* gallium(III) nitride (GaN), calcium–phosphorus complex (Ca_Ga–P_N), charge 0, spin 1/2, about C3v symmetry, nucleus: Ga with 4 N at 1.96 to 1.97 Å, 3.06 Å from the atom with the most spin: HSE06 (remark: the isotropic part lacks core polarization) gallium-69 contact hyperfine constant -11.0 MHz, ⁶⁹Ga anisotropic hyperfine parameter b (A∥ = a + 2b) 0.30 MHz
* gallium(III) arsenide (GaAs), gallium–zinc complex (Ga_As–Zn_Ga), charge 0, spin 1/2, about Cs symmetry, nucleus: Ga with 3 As at 2.42 to 2.47 Å and 1 Ga at 2.50 Å, 2.5 Å from the atom with the most spin, mean of 2 alike: PBEsol on HSE06 geometries (remark: probably depends on the cell's size; the isotropic part lacks core polarization) gallium-69 contact hyperfine constant 154 MHz, ⁶⁹Ga anisotropic hyperfine parameter b (A∥ = a + 2b) 28.8 MHz
* beta-Ga2O3 (C2/m), F on O's site next to Li on Ga's site, charge +1, spin 1, on the Ga site with 4 O at a mean 1.84 Å and the O site with 3 Ga at a mean 1.91 Å, about Cs symmetry, nucleus: Ga with 4 O at 1.83 to 1.86 Å, 3.27 Å from the atom with the most spin: r2SCAN on HSE06 geometries (remark: the isotropic part lacks core polarization; in a test radical the isotropic part was over 25% off the all-electron value) gallium-69 contact hyperfine constant -25.1 MHz, ⁶⁹Ga anisotropic hyperfine parameter b (A∥ = a + 2b) 0.58 MHz